Simulation summary

According to r2SCAN+U+rVV10, Tl6MnBr8 (space group Fm-3m) has a V_zz at the Tl nucleus of 6.93 ×10²¹ V/m², an asymmetry parameter of the electric field gradient at Tl of 0.44 and a V_zz at the Mn nucleus of 0.00 ×10²¹ V/m².
According to r2SCAN, YPt4In6 (space group I-42m) has an average atomic basin volume of yttrium from Bader analysis of 17.3 Å³, an average atomic basin volume of platinum from Bader analysis of 24.6 Å³ and an average atomic basin volume of indium from Bader analysis of 21.1 Å³.
At the r2SCAN level, Dy2B4O9 (space group P-1) shows a C11 of 314 GPa, a C12 of 89.0 GPa, a C13 of 115 GPa, a C22 of 282 GPa, a C23 of 122 GPa and a C33 of 312 GPa.
According to r2SCAN+U, Ce4AmO9 (space group Imm2) has an Am 5f orbital occupancy per atom of 6.2, an Am 5f-band center vs. E_F (occupied states) of -1.04 eV, an O 2p orbital occupancy per atom of 4.7 and an O 2p-band center vs. E_F (occupied states) of -3.83 eV.
At the r2SCAN+rVV10 level, C20H12Cl2HgN2 (space group P2/c) shows an average atomic basin volume of nitrogen from Bader analysis of 13.9 Å³, an average atomic basin volume of hydrogen from Bader analysis of 6.5 Å³, an average atomic basin volume of mercury from Bader analysis of 23.3 Å³, an average atomic basin volume of carbon from Bader analysis of 11.1 Å³ and an average atomic basin volume of chlorine from Bader analysis of 33.1 Å³.
According to HSE06, Na2TiSb2Se6 (space group C2/m) has a computed minimum vertical gap between the valence and conduction bands of 0.93 eV, a computed fundamental gap including spin–orbit effects of 0.84 eV and a computed minimum direct band gap with spin-orbit coupling of 0.90 eV.
At the r2SCAN level, Ag2ZnInS4 (space group I-4) shows an average atomic basin volume of silver from Bader analysis of 21.5 Å³, an average atomic basin volume of zinc from Bader analysis of 13.3 Å³, an average atomic basin volume of indium from Bader analysis of 18.8 Å³ and an average atomic basin volume of sulfur from Bader analysis of 26.7 Å³.
At the r2SCAN level, Ti4MnRh (space group P4/mmm) shows an interband contribution to ε_2 at 3 eV of 17 and an interband contribution to ε_2 at 5 eV of 10.